DFT results

compound, space group, case, functional, remark, result
V6MoRu, P4/mmm, "Ti(V) (site 1 of 3), 1-in-24 replacement", BEEF-vdW, -, mean density of states in a window of roughly ±0.4 eV centred on EF 1.123 states/eV per atom
Ta2AlC MAX phase, P63/mmc, -, DFT-PBEsol, -, mean density of states in a window of roughly ±0.4 eV centred on EF 0.322 states/eV per atom
AgRu, R-3m, "(11-20) surface, 6.8 Å film", DFT-r2SCAN, -, mean density of states in a window of roughly ±0.2 eV centred on EF 1.099 states/eV per atom
CsYCdBr6, P312, "(11-20) surface, 14.3 Å film", optB88-vdW, -, ionization potential 7.00 eV
Sc4AsSbBi2, P2/m, "P(Bi) (site 1 of 2), 1-in-8 replacement", DFT-PBEsol, -, mean density of states in a window of roughly ±0.4 eV centred on EF 0.250 states/eV per atom
KCu3Se2, C2/m, "neutral V(Se) (6-fold site), 36-atom host supercell, chemical potentials taken from the elemental phases", PET-OMAD-S (machine-learned potential), -, energy of formation 2.22 eV
Au3Cu12Zn10Ag2, C2/m, close dopant pair, DFT-HSE06, doubtful: it includes the strain energy of another functional's geometry, defect–defect interaction energy (negative if attractive) 0.058 eV
Ca3AuSn3Ge2, P-62m, "(10-10)-oriented surface, t_film = 19.6 Å", DFT-PBEsol, -, γ_surf 0.62 J/m2
V3CoNi2, P4/mmm, "(101) surface, 9.8 Å film", DFT-PBEsol, -, mean density of states in a window of roughly ±0.2 eV centred on EF 1.271 states/eV per atom
Pt3In2Sb, Cmcm, -, PET-MAD-S 1.6 (machine-learned potential), -, frequency of the lowest Γ-point optical mode (negative values denote imaginary frequencies) 62.21 cm^-1
Pt3Te8, R-3, "(0001) surface, 3.6 Å film", HISS, doubtful, calculated Eg 0.39 eV
Sr5Nb3VO15, P3m1, -, DFT-HSE06, -, ΔHf -3.02 eV/atom